First-principles data

compound  symmetry  case  theory  remark  defect formation enthalpy ΔHf [eV]
Hf3FeCo2  P-3m1  neutral Hf-on-Fe antisite, 36-atom cell, from the pure elements  r²SCAN+rVV10  doubtful: it includes the strain energy of another functional's geometry  2.51
Zr3TiMoC5  #8  neutral Mo on the Zr site (site 1 of 3), 30-atom host supercell, chemical potentials taken from the elemental phases  MS-PBEl  doubtful: it includes the strain energy of another functional's geometry  2.13
HfRh3B  #221  neutral vacant Hf site, 35-atom host supercell, chemical potentials taken from the elemental phases  LDA  doubtful: it includes the strain energy of another functional's geometry  5.05
Rb6AlSb3  P21/m  neutral Rb interstitial, 40-atom cell, from the pure elements  r²SCAN+D4  doubtful: it includes the strain energy of another functional's geometry  1.43
Ag8Ga  #139  neutral Ga on the Ag site (next to 10 Ag and 2 Ga), Ga-rich environment, 27 atoms per supercell  HSE  doubtful: it includes the strain energy of another functional's geometry  -0.08
Pb2CdSnTe4  #160  neutral vacant Pb site (site 1 of 2), 32-atom host supercell, chemical potentials taken from the elemental phases  HSE  doubtful: it includes the strain energy of another functional's geometry  1.58
La2Au4Ga3Sb  P-4m2  neutral Ga-on-La antisite, 30-atom cell, from the pure elements  HSE  doubtful: it includes the strain energy of another functional's geometry  3.87
Hf2SnS3Se3  #156  neutral vacant S site (site 2 of 3), 63-atom host supercell, chemical potentials taken from the elemental phases  HSE06+D3(BJ)  doubtful: it includes the strain energy of another functional's geometry  2.38
Y3Zn9Al2  #12  neutral Y on the Al site, 28-atom host supercell, chemical potentials taken from the elemental phases  GGA-PBEsol  -  1.18
MgPd4As2  #1  neutral vacant Mg site (12-fold site), 28-atom host supercell, chemical potentials taken from the elemental phases  rev-vdW-DF2  doubtful: it includes the strain energy of another functional's geometry  1.52
FrKCl2  #166  neutral interstitial Li atom, 28-atom host supercell, chemical potentials taken from the elemental phases  HSE  doubtful: it includes the strain energy of another functional's geometry  1.69
HfTi5N4  #2  neutral vacant Ti site (site 3 of 3), 30-atom host supercell, chemical potentials taken from the elemental phases  GGA-PBEsol  -  3.64
Ti5VC3N3  #6  neutral vacant Ti site (next to 1 C and 5 N), 24-atom host supercell, chemical potentials taken from the elemental phases  HSE  doubtful: it includes the strain energy of another functional's geometry  4.67
Pt3AuZn2  #123  neutral interstitial O atom, 24-atom host supercell, chemical potentials taken from the elemental phases  HSE  doubtful: it includes the strain energy of another functional's geometry  2.71
Fe3CuSb12  R-3  neutral Cu-on-Sb antisite (next to 1 Cu, 1 Fe and 2 Sb), 32-atom cell, from the pure elements  PET-OMat-S (machine-learned potential)  -  1.76
ZrSnS2Te2  #164  neutral vacant Te site, 24-atom host supercell, chemical potentials taken from the elemental phases  MACE-MPA-0 (machine-learned potential)  doubtful: it includes the strain energy of another functional's geometry  0.26
Au4In7Bi  #215  neutral vacant In site (site 3 of 3), 24-atom host supercell, chemical potentials taken from the elemental phases  r²SCAN  -  1.09
ThPtAl  #157  neutral vacant Th site, 54-atom host supercell, chemical potentials taken from the elemental phases  GGA-PBEsol  doubtful  3.45
CsSnGaF6  #1  neutral Ga interstitial, 27-atom host supercell, chemical potentials taken from the elemental phases  LDA  doubtful: it includes the strain energy of another functional's geometry  1.69
MnRh3Zn4  #123  neutral Mn on the Zn site (next to 8 Rh and 6 Zn), 32-atom host supercell, chemical potentials taken from the elemental phases  r²SCAN+rVV10  -  -0.07
Zr5Sb3Se  #193  neutral Se interstitial, 36-atom host supercell, chemical potentials taken from the elemental phases  OFR2  doubtful: it includes the strain energy of another functional's geometry  2.41
Hf2NbSiC4  #26  neutral vacant Hf site (site 1 of 2), 32-atom host supercell, chemical potentials taken from the elemental phases  SCAN  doubtful: it includes the strain energy of another functional's geometry  5.19
BaRhPtIn2  P4/nmm  neutral Ba vacancy, 30-atom cell, from the pure elements  r²SCAN  -  3.68
Y3Ru2Al9  #71  neutral vacant Al site (8-fold site), 28-atom host supercell, chemical potentials taken from the elemental phases  GGA-PBEsol  -  2.06
HfTiO4  #30  neutral vacant Ti site, 24-atom host supercell, chemical potentials taken from the elemental phases  AM05  doubtful: it includes the strain energy of another functional's geometry  16.16
CaPt4Al6  #187  neutral Pt on the Ca site, 66-atom host supercell, chemical potentials taken from the elemental phases  GGA-PBEsol  -  2.93
PtAu2Cu3  #12  neutral interstitial O atom, 36-atom host supercell, chemical potentials taken from the elemental phases  GGA-PBEsol  -  1.04
YRuGa  P-6m2  neutral Y vacancy, 36-atom cell, from the pure elements  GGA-PBEsol  -  3.69
Zr5Sb3P  #193  neutral interstitial N atom, 36-atom host supercell, chemical potentials taken from the elemental phases  BEEF-vdW  doubtful: it includes the strain energy of another functional's geometry  0.72
In3PAsSb  #115  neutral P interstitial, 24-atom host supercell, chemical potentials taken from the elemental phases  GGA-PBEsol  -  1.91
Ti2NbRu6Al3  #164  neutral Al on the Ti site, 36-atom host supercell, chemical potentials taken from the elemental phases  r²SCAN  -  0.55
Sc5Al3N8  #99  neutral vacant Sc site (site 3 of 4), 32-atom host supercell, chemical potentials taken from the elemental phases  GGA-PBEsol  -  9.26